α-cristobalite SiO2(101) with 4.9 single silanols per nm², band of the bend of OH bonded to Si (mixed with the Si-O stretch of OH bonded to Si; motion of the slab's own bonds; 2 modes per cell) at the reacting site before the step O-H* + SiMe3(NMe2) → O-SiMe3* + HNMe2, 1.6 nm² cell by r²SCAN+rVV10 (remark: such values missed their lab check in r2SCAN+rVV10) → intensity-weighted average harmonic wavenumber 984 cm-1